formula	space group	system	theory	E_form [eV per atom]	measured
orthorhombic CsPH2	Amm2	-	r²SCAN	-0.38	-
tetragonal Mn5Al8	I4/mmm	-	r²SCAN	-0.18	Mn5Al8 (R3m): formation enthalpy -40.8 kcal/mol (298 K)
Li7Sn3Te3I7	P4/mmm	-	r2SCAN+rVV10	-1.01	-
orthorhombic K3CoO4	Pnma	-	r2SCAN+U	-1.35	-
tetragonal Lu2MnPt2	P4/mbm	-	r²SCAN	-1.04	-
RbAlMoI7	Cmc21	-	r2SCAN+rVV10	-0.81	-
orthorhombic Ba3S2	Fddd	-	r2SCAN+rVV10	-1.89	-
rhombohedral RbSmTe2	R-3m	-	PBEsol	-1.38	-
orthorhombic CoP	Pnma	without spin polarization	r²SCAN	-0.50	CoP (Pnma): formation enthalpy -34 kcal/mol, or -0.737 eV/atom (298 K)
PbO	Cmc21	-	HSE06+D3	-1.00	PbO (phase not stated): formation enthalpy -217 kJ/mol (298 K)
cubic Na2LiSb	F-43m	-	HSE06	-0.55	-
PbBiO2F	P4/nmm	-	optB86b-vdW	-1.58	-
orthorhombic TiOI2	Imm2	-	HSE06+D3	-1.57	-
hexagonal Pt2In3	P6_3/mmc	-	r²SCAN	-0.55	-
TaW3	Fm-3m	-	PBE	-0.09	-
hexagonal Pd6AlGe2	P-62m	-	PBE	-0.60	-